DFT results

Q: What does DFT (r2SCAN) give for S on Si's site at the single Shockley stacking fault (4,2) on (0001) in SiC (P63mc) (6H polytype, Zhdanov numbers counted towards the Si face, charge 0) (remark: not checked against measurements; a lower structure may be missing)?
A: The segregation energy at the site closest to the fault plane (negative = bound) is -0.079 eV.

Q: What does LC-ωPBE-D3(BJ)/SMD//B3LYP-D4 give for Al–O bond cleavage in Al(OH)F(H2O)-OAl(OH)2(H2O) (a cluster model of Al2O3) by HCl in aqueous solution (3 additional explicit water molecules, 1 M preassociated etchant, incoming ligand binds to the metal first) (remark: this method missed its lab check; includes the metal's uptake of water; the metal may hold too few waters; forms with a further bridge, which can be much lower, were left out)?
A: The ΔGRC relative to isolated reactants (T = 25 °C) is -65.1 kJ mol⁻¹, the G(TS1) − G(separated reactants) for Al–Cl formation at 25 °C is -20.4 kJ mol⁻¹, the Gibbs free energy of the intermediate (bond intact, new non-water ligand on the metal) relative to the separated reactants at 25 °C is -55.7 kJ mol⁻¹, the Gibbs energy at 25 °C of the second transition state, where the aluminum–oxygen bond breaks, referenced to infinitely separated reactants is 5.4 kJ mol⁻¹ and the free energy of the product complex with respect to the isolated reactants at 25 °C is -37.1 kJ mol⁻¹.

Q: What does r2SCAN ΔSCF on r2SCAN+rVV10 geometries give for a surface Ru atom (bonded to 9 Ru, and to F of the adsorbate; 1.2 Å below the adsorbate-free surface's top heavy atom; one of 2 alike) beside reacted F2 (split into 2 × F (on Ru)) on Ru(0001) with a quarter monolayer of atomic oxygen adsorbed at hcp hollows in a (2×2) arrangement (adsorption density 0.99 nm⁻²) (remark: its lab check passed, but had no case like this; other products may be lower)?
A: The binding energy of the Ru 3d5/2 photoemission line (zero at the Fermi level, calibrated using one measured line) is 280.04 eV, the Ru 3d5/2 core-level shift with respect to the substrate line is 0.05 eV, the initial-state contribution to the Ru 3d5/2 core-level shift relative to the substrate peak is 0.13 eV and the ΔBE_final(Ru 3d5/2) vs. substrate peak is -0.08 eV.

Q: What does HSE06 on r2SCAN geometries give for a Ga atom (bonded to 4 O; 2.71 Å from the defect) at interstitial H (charge -1; as H on metal; nearest metals Zn at 1.7 Å, In at 2.0 Å, Ga at 2.7 Å, In at 3.2 Å and In at 3.3 Å) in amorphous phase of In-Ga-Zn-O with 2:1:1 cation stoichiometry (remark: such values missed their lab check; a learned potential made the glass; usually not the lowest form at this charge)?
A: The nuclear quadrupole coupling constant C_Q of ⁷¹Ga is -23.5 MHz.